When Ti7CN6 in R-3m (-3.6% uniaxial strain along [1-100]) is calculated with WC, the density of states within about 0.4 eV of the Fermi level is 0.374 states/eV per atom.
We ran GGA-PBE on HfVN2 in Pmmm and found that its density of states within about 0.4 eV of the Fermi level is 0.345 states/eV per atom and its largest spin moment on one atom is 1.782 μB.
When LiLaVAs2 in No. 47 (spins alternating (001) planes) is calculated with WC, the density of states within about 0.4 eV of the Fermi level is 0.631 states/eV per atom and the largest spin moment on one atom is 2.026 μB.
We ran GGA-PBEsol on Hf7CN6 in R-3m (+1% biaxial strain in the (0001) plane) and found that its density of states within about 0.4 eV of the Fermi level is 0.283 states/eV per atom, its energy relative to the unstrained cell is 3.441 meV/atom and its mean in-plane stress, positive in tension is 4.845 GPa.
We ran GGA-PBE on NaLaVO4 in No. 107 (spins alternating (001) planes) (remark: doubtful) and found that its density of states within about 0.4 eV of the Fermi level is 0.380 states/eV per atom.
When Pt7NiGe3Si5 in No. 6 (+1.2% biaxial strain in the (001) plane) is calculated with GGA-PBE, the density of states within about 0.4 eV of the Fermi level is 0.273 states/eV per atom.
We ran GGA-PBE on SrInGe in No. 62 and found that its density of states within about 0.4 eV of the Fermi level is 0.350 states/eV per atom.
When Zr2CN in No. 6 is calculated with r²SCAN, the density of states within about 0.4 eV of the Fermi level is 0.331 states/eV per atom.